{"compound": "hexagonal barium titanium oxide", "method": "derived from HSE06, and from the Bethe-Salpeter equation (on r2SCAN's bands, from G0W0's gap), with any spin-orbit correction", "first bright exciton energy with spin-orbit correction [eV]": 3.54}
{"compound": "Hf3SiO8", "space_group": "P-43m", "method": "derived from HSE06, and from the Bethe-Salpeter equation (on r2SCAN's bands, from G0W0's gap), with any spin-orbit correction", "first bright exciton energy with spin-orbit correction [eV]": 5.84}
{"compound": "α-magnesium pyrovanadate", "space_group": "P2₁/c", "method": "derived from the Bethe-Salpeter equation (on r2SCAN's bands, from G0W0's gap), with any spin-orbit correction", "first bright exciton energy with spin-orbit correction [eV]": 3.93}
{"compound": "Hf₃SnO₈", "space_group": "P2", "method": "derived from HSE06, and from the Bethe-Salpeter equation (on r2SCAN's bands, from G0W0's gap), with any spin-orbit correction", "first bright exciton energy with spin-orbit correction [eV]": 5.63}
{"compound": "Nd2O3", "space_group": "P-3m1", "method": "derived from HSE06, and from the Bethe-Salpeter equation (on r2SCAN's bands, from G0W0's gap), with any spin-orbit correction", "first bright exciton energy with spin-orbit correction [eV]": 5.74}
{"compound": "LiInGe₂O₆", "space_group": "C2/c", "method": "derived from HSE06, and from the Bethe-Salpeter equation (on r2SCAN's bands, from G0W0's gap), with any spin-orbit correction", "first bright exciton energy with spin-orbit correction [eV]": 5.08}
{"compound": "strontium orthogermanate (Sr₂GeO₄)", "space_group": "P2₁/c", "method": "derived from HSE06, and from the Bethe-Salpeter equation (on r2SCAN's bands, from G0W0's gap), with any spin-orbit correction", "first bright exciton energy with spin-orbit correction [eV]": 5.95}
{"compound": "ZnMoO4", "space_group": "P2/c", "method": "derived from HSE06, and from the Bethe-Salpeter equation (on r2SCAN's bands, from G0W0's gap), with any spin-orbit correction", "first bright exciton energy with spin-orbit correction [eV]": 3.20}
{"compound": "LiSi₂N₃", "space_group": "Cmc2₁", "method": "derived from the Bethe-Salpeter equation (on r2SCAN's bands, from G0W0's gap), with any spin-orbit correction", "first bright exciton energy with spin-orbit correction [eV]": 7.15}
{"compound": "rubidium metaphosphate (RbPO₃)", "space_group": "Pnma", "method": "derived from HSE06, and from the Bethe-Salpeter equation (on r2SCAN's bands, from G0W0's gap), with any spin-orbit correction", "first bright exciton energy with spin-orbit correction [eV]": 7.37}
{"compound": "α-quartz germanium oxide", "method": "derived from HSE06, and from the Bethe-Salpeter equation (on r2SCAN's bands, from G0W0's gap), with any spin-orbit correction", "first bright exciton energy with spin-orbit correction [eV]": 6.05}
{"compound": "magnesium zirconate (MgZrO₃)", "space_group": "R3̄", "system": "gap: G0W0", "method": "derived from HSE06, and from the Bethe-Salpeter equation (on r2SCAN's bands, from G0W0's gap), with any spin-orbit correction", "first bright exciton energy with spin-orbit correction [eV]": 5.95}
{"compound": "double perovskite barium indium tantalate", "method": "derived from HSE06, and from the Bethe-Salpeter equation (on r2SCAN's bands, from G0W0's gap), with any spin-orbit correction", "first bright exciton energy with spin-orbit correction [eV]": 5.67}
{"compound": "RbHoBr4", "space_group": "C2/c", "method": "derived from HSE06, and from the Bethe-Salpeter equation (on r2SCAN's bands, from G0W0's gap), with any spin-orbit correction", "first bright exciton energy with spin-orbit correction [eV]": 5.91}